{"formula": "near-interface H interstitial in SiO₂/Si(110)", "case": "3.0 Å from interface 2 in a-SiO₂, bonded to 1 O for q = +1 and to 1 Si for q = -1", "xc": "TASK", "remark": "one site in one model; one charge is only metastable; its rebonding leaves an atom further out short of a bond; the H stays a proton, with its electrons on the stack's own atoms; the same calculation in HSE06 missed its lab check", "transition level above valence band of Si (+1/0) [eV]": 1.06}